Task: estimate the r²SCAN result for Pb2Hf7O16 (space group R-3) (applied [1-100]–[0001] shear of +5.4%).
Answer: effective mass of electrons 0.76 m0

Task: estimate the r²SCAN result for Cd3SbI3 (space group Pm).
Answer: compression modulus 14 GPa

Q: What does r²SCAN give for CaYSe2 (space group P4/mmm)?
A: The mean atomic volume is 24.7 A^3/atom.

Q: What does r²SCAN give for RuCoNi2 (space group Imm2) (+0.75% [001] uniaxial strain)?
A: The theoretical E_gap is 0.00 eV.